## Mo₂STe₃ [#156], neutral sulfur interstitial, 24-atom cell, chemical potentials of the pure elements
DFT (LDA) results
remark: doubtful: it includes the strain energy of another functional's geometry
formation energy: 0.83 eV

## Pt₇PdGeSi₇ [#6], neutral missing silicon atom (site 4 of 7), 32-atom cell, chemical potentials of the pure elements
DFT-PBEsol results
formation energy: 1.19 eV

## WMo₃S₆Se₂ [#156], neutral antisite selenium on the sulfur sublattice (site 4 of 6), 36-atom cell, chemical potentials of the pure elements
PBE+D3(BJ) results
formation energy: 0.59 eV

## Co₄GeSi₃ [#146], neutral antisite silicon on the germanium sublattice, 32-atom cell, chemical potentials of the pure elements
DFT-PBEsol results
formation energy: -0.94 eV